First-principles data

cotunnite-type BaCl$_2$, (001) slab, 18.7 Å film; r2SCAN; mean distance to the nearest neighbour: 3.088 Å; distance between the film's outermost nuclei: 17.41 Å; shortest distance between two atoms: 3.035 Å
VPBr (P6$_3$mc), free-standing 2D crystal, 1 layer; PBE+D3(BJ); mean distance to the nearest neighbour: 2.430 Å; height between the outermost atoms: 3.155 Å; lattice constant a: 3.284 Å
CsCl-type KCl, (110) slab, 8.1 Å film; PBE; mean distance to the nearest neighbour: 3.289 Å; distance between the film's outermost nuclei: 5.415 Å; shortest distance between two atoms: 3.260 Å
monoclinic Nb$_6$C$_5$ (C2/m), (110) slab, 9.0 Å film; PBEsol; mean distance to the nearest neighbour: 2.078 Å; distance between the film's outermost nuclei: 7.957 Å; shortest distance between two atoms: 2.017 Å
Fe (Fm-3m), (110) surface, 7.2 Å film; PBEsol (remark: doubtful); mean distance to the nearest neighbour: 2.289 Å; distance between the film's outermost nuclei: 5.736 Å; shortest distance between two atoms: 2.279 Å
B19 TiPt, (100) slab, 11.4 Å film; PBEsol; mean distance to the nearest neighbour: 2.647 Å; distance between the film's outermost nuclei: 9.272 Å; shortest distance between two atoms: 2.596 Å
CuSnS2 (P4mm), sheet, 5 layers; rev-vdW-DF2; mean distance to the nearest neighbour: 2.435 Å; height between the outermost atoms: 16.56 Å; mean spacing of the layers: 3.728 Å
Hf$_4$CN$_3$ (C2/m), (010) slab, 4.8 Å film; PBE; mean distance to the nearest neighbour: 2.217 Å; distance between the film's outermost nuclei: 3.292 Å; shortest distance between two atoms: 2.199 Å
HfZrC$_2$ (P4/mmm), (110) slab, 11.6 Å film; PBEsol; mean distance to the nearest neighbour: 2.278 Å; distance between the film's outermost nuclei: 9.283 Å; shortest distance between two atoms: 2.211 Å
bcc Mo, (110) slab, 17.6 Å film; LDA; mean distance to the nearest neighbour: 2.657 Å; distance between the film's outermost nuclei: 15.26 Å; shortest distance between two atoms: 2.617 Å
InGaAsBi (R3m), (11$\bar{2}$0) slab, 6.7 Å film; PBE; mean distance to the nearest neighbour: 2.608 Å; distance between the film's outermost nuclei: 5.107 Å; shortest distance between two atoms: 2.465 Å
La2Bi (I4/mmm), (100) surface, 6.9 Å film; PBEsol; mean distance to the nearest neighbour: 3.311 Å; distance between the film's outermost nuclei: 5.777 Å; shortest distance between two atoms: 3.265 Å
In$_5$P$_2$As$_2$Sb (I$\bar{4}$m2), (100) slab, 4.3 Å film; PBEsol; mean distance to the nearest neighbour: 2.555 Å; distance between the film's outermost nuclei: 3.999 Å; shortest distance between two atoms: 2.479 Å
Cd$_3$Se$_2$S (Cmc2$_1$), (010) slab, 3.7 Å film; r2SCAN; mean distance to the nearest neighbour: 2.510 Å; distance between the film's outermost nuclei: 2.010 Å; shortest distance between two atoms: 2.466 Å
Ge2SeTe (Cm), (010) surface, 10.1 Å film; r2SCAN; mean distance to the nearest neighbour: 2.571 Å; distance between the film's outermost nuclei: 8.242 Å; shortest distance between two atoms: 2.375 Å
rock-salt ZrN (Fm$\bar{3}$m), (110) slab, 9.7 Å film; PBE; mean distance to the nearest neighbour: 2.219 Å; distance between the film's outermost nuclei: 7.958 Å; shortest distance between two atoms: 2.179 Å
Ga$_2$AlPSb$_2$ (P3m1), (11$\bar{2}$0) slab, 4.2 Å film; PBEsol; mean distance to the nearest neighbour: 2.458 Å; distance between the film's outermost nuclei: 2.914 Å; shortest distance between two atoms: 2.296 Å
SiO2 (Cc), (010) surface, 12.8 Å film; LDA; mean distance to the nearest neighbour: 1.584 Å; distance between the film's outermost nuclei: 11.36 Å; shortest distance between two atoms: 1.534 Å
LiGdSe$_2$ (R$\bar{3}$m), (11$\bar{2}$0) slab, 8.1 Å film; PBEsol; mean distance to the nearest neighbour: 2.620 Å; distance between the film's outermost nuclei: 6.255 Å; shortest distance between two atoms: 2.538 Å
KO4I (I41/a), (001) surface, 9.7 Å film; PBE; mean distance to the nearest neighbour: 1.978 Å; distance between the film's outermost nuclei: 8.512 Å; shortest distance between two atoms: 1.794 Å
InZrCN, (110)-oriented slab, about 9 Å thick (on the ordered crystal's own axes), with Tl for the outermost In; PBE; mean distance to the nearest neighbour: 2.188 Å; height between the outermost atoms: 8.704 Å; distance from a replaced site to the nearest atom of the rest of the film: 2.392 Å
AlB2-type ScB$_2$, (11$\bar{2}$0) slab, 6.3 Å film; PBEsol; mean distance to the nearest neighbour: 1.942 Å; distance between the film's outermost nuclei: 4.906 Å; shortest distance between two atoms: 1.630 Å
NbWS3Se (C2/m), sheet, 2 layers; PBE+D3(BJ); mean distance to the nearest neighbour: 2.444 Å; height between the outermost atoms: 9.363 Å; mean spacing of the layers: 6.205 Å
Au2PbP2 (Cmcm), (110) surface, 9.5 Å film; PBE; mean distance to the nearest neighbour: 2.427 Å; distance between the film's outermost nuclei: 8.534 Å; shortest distance between two atoms: 2.211 Å
ZrSe$_2$ (Pca2$_1$), (100) slab, 6.7 Å film; PBEsol; mean distance to the nearest neighbour: 2.544 Å; distance between the film's outermost nuclei: 5.474 Å; shortest distance between two atoms: 2.447 Å
InGaAs2 (P3m1), (11-20) surface, 8.4 Å film; PBE; mean distance to the nearest neighbour: 2.519 Å; distance between the film's outermost nuclei: 7.060 Å; shortest distance between two atoms: 2.447 Å
AlSb (I$\bar{4}$m2), (100) slab, 13.7 Å film; PBE; mean distance to the nearest neighbour: 2.798 Å; distance between the film's outermost nuclei: 11.07 Å; shortest distance between two atoms: 2.753 Å
MnBi (P6$_3$/mmc), (11$\bar{2}$0) slab, 4.3 Å film; PBE; mean distance to the nearest neighbour: 2.757 Å; distance between the film's outermost nuclei: 2.880 Å; shortest distance between two atoms: 2.757 Å
Sn$_2$CGe (P6$_3$mc), (10$\bar{1}$0) slab, 10.1 Å film; PBEsol; mean distance to the nearest neighbour: 2.308 Å; distance between the film's outermost nuclei: 10.28 Å; shortest distance between two atoms: 2.112 Å
Nb2AsP (Imm2), (100) surface, 5.0 Å film; PBEsol; mean distance to the nearest neighbour: 2.471 Å; distance between the film's outermost nuclei: 3.618 Å; shortest distance between two atoms: 2.359 Å
Al$_3$Co, (111)-oriented slab, about 11 Å thick, with Ag for the outermost Al; LDA; mean distance to the nearest neighbour: 2.482 Å; height between the outermost atoms: 8.807 Å; distance from a replaced site to the nearest atom of the rest of the film: 2.668 Å
Ba$_2$SrSi$_6$ (C2/m), (010) slab, 6.0 Å film; PBEsol; mean distance to the nearest neighbour: 2.723 Å; distance between the film's outermost nuclei: 4.738 Å; shortest distance between two atoms: 2.359 Å